Computed values

tetragonal Mo4SiGe in I422
functional: HSE06
density of states within about 0.4 eV of the Fermi energy: 0.611 states/eV per atom
ω_max(Γ) of the simulation cell: 436.4 cm⁻¹
formation energy referenced to the I4/mcm phases of Mo2Si and Mo2Ge: 15.52 meV/atom

rhombohedral MgCdZnO3 in R3m
functional: r2SCAN+rVV10
average volume per atom: 13.1 Å^3/atom

hexagonal BaHOCl in P63mc, on the lattice of BaHOBr
functional: HSE06+BSE
binding energy Eb of the lowest-energy direct exciton: 0.982 eV
lowest dipole-allowed exciton energy: 5.341 eV
refractive index at 589 nm including excitonic effects: 1.767

tetragonal EuTi2Ir2 in I4/mmm
functional: PBEsol
transverse sound velocity vt of the polycrystalline aggregate: 1.682 km s⁻¹
elastic Debye temperature θD: 211.6 K